Task: estimate the r²SCAN result for tetragonal ordered Rb0.5Li0.5H [P4/mmm] (remark: doubtful).
Answer: hole mass (harmonic mean over directions) 0.736 m_e

Q: What does GGA-PBEsol give for orthorhombic MgZr2O5 [Cmcm] (+0.75% biaxial strain in the (001) plane) (remark: doubtful)?
A: The hole mass (harmonic mean over directions) is 1.103 m_e.

Q: What does PBE+D3(BJ) give for monoclinic WMo2S6 [Cm] (+1.5% biaxial strain in the (001) plane)?
A: The hole mass (harmonic mean over directions) is 0.742 m_e, the energy relative to the unstrained cell is 6.397 meV/atom and the mean in-plane stress, positive in tension is 4.085 GPa.

Task: estimate the r²SCAN result for trigonal ordered Sc0.5Ga0.5N [P3m1].
Answer: hole mass (harmonic mean over directions) 2.528 m_e

Task: estimate the LDA result for trigonal GeBi3SbTe7 [P3m1] (+2.4% biaxial strain in the (0001) plane, other dimensions held).
Answer: hole mass (harmonic mean over directions) 0.202 m_e

Task: estimate the GGA-PBEsol result for Na3LiZn2S4 [Imm2] (+1.6% uniaxial strain along [100]) (remark: doubtful).
Answer: hole mass (harmonic mean over directions) 0.561 m_e

Q: What does rev-vdW-DF2 give for h-BN [P63/mmc] (remark: doubtful)?
A: The hole mass (harmonic mean over directions) is 0.970 m_e.

Task: estimate the GGA-PBE result for tetragonal LaCuOTe [P4/nmm].
Answer: hole mass (harmonic mean over directions) 0.447 m_e

Task: estimate the LDA result for trigonal Al3PAsSb [P3m1].
Answer: hole mass (harmonic mean over directions) 0.251 m_e, shear modulus (Hill average) 40.04 GPa, Young's modulus (Hill average) 101.0 GPa, elastic constant C11 130.1 GPa and elastic constant C12 42.73 GPa

Q: What does LDA give for trigonal MgCdZn4O6 [P3m1] (+1% uniaxial strain along [1-100]) (remark: doubtful: the gap is so narrow that the bands may be inverted)?
A: The hole mass (harmonic mean over directions) is 0.503 m_e.

Q: What does GLLB-SC give for trigonal ordered In0.5Ga0.5Se [P3m1] (+1.5% biaxial strain in the (0001) plane, other dimensions held)?
A: The hole mass (harmonic mean over directions) is 0.272 m_e.

Q: What does SCAN give for tetragonal ordered Sc0.25Ga0.25Al0.5N [P4/mmm]?
A: The hole mass (harmonic mean over directions) is 0.354 m_e.

Task: estimate the GGA-PBEsol result for orthorhombic ScTaO4 [Cmmm].
Answer: hole mass (harmonic mean over directions) 2.167 m_e

Task: estimate the GGA-PBE result for orthorhombic ordered Ga0.75Al0.25P [Amm2] (+2% biaxial strain in the (001) plane).
Answer: hole mass (harmonic mean over directions) 0.219 m_e, energy relative to the unstrained cell 6.546 meV/atom and mean in-plane stress, positive in tension 2.467 GPa

Task: estimate the GGA-PBE result for AlTaO4 [C2/m] (-0.75% biaxial strain in the (001) plane).
Answer: hole mass (harmonic mean over directions) 2.801 m_e, energy relative to the unstrained cell 1.793 meV/atom and mean in-plane stress, positive in tension -2.900 GPa

Task: estimate the GGA-PBEsol result for monoclinic ordered Rb0.5Li0.5F [C2/c] (+0.8% uniaxial strain along [100]) (remark: doubtful).
Answer: hole mass (harmonic mean over directions) 6.437 m_e

Q: What does GGA-PBE give for tetragonal ordered CdSe0.4Te0.6 [I-4m2] (at 1 GPa)?
A: The hole mass (harmonic mean over directions) is 0.137 m_e.

Task: estimate the GLLB-SC result for orthorhombic GeSi2O6 [C222] (remark: doubtful).
Answer: hole mass (harmonic mean over directions) 3.556 m_e

Task: estimate the LDA result for rhombohedral NaICl2 [R-3m].
Answer: hole mass (harmonic mean over directions) 1.300 m_e

Q: What does GGA-PBEsol give for cubic K2TaVO6 [Fm-3m] (remark: doubtful)?
A: The hole mass (harmonic mean over directions) is 1.404 m_e.

Q: What does LDA give for trigonal Li2ZrF6 (+0.5% biaxial strain in the (0001) plane) (remark: doubtful)?
A: The hole mass (harmonic mean over directions) is 2.117 m_e.

Q: What does GGA-PBE give for rhombohedral ordered Ge0.2Si0.8 [R3m] (+3% uniaxial strain along [11-20], other dimensions held)?
A: The hole mass (harmonic mean over directions) is 0.200 m_e.

Task: estimate the GGA-PBEsol result for 51R-SiC (+1% biaxial strain in the (0001) plane).
Answer: hole mass (harmonic mean over directions) 0.533 m_e, energy relative to the unstrained cell 3.719 meV/atom and mean in-plane stress, positive in tension 5.722 GPa
Measurements on unstrained SiC (6H, P63mc) find a hole mass of 1 m_e.

Q: What does GGA-PBE give for RbZn2BO3H2 [R32] (on the lattice of RbZn2BO3F2) (remark: doubtful: it relaxed to a cell whose proportions differ from the given one's by over 8%)?
A: The hole mass (harmonic mean over directions) is 2.029 m_e.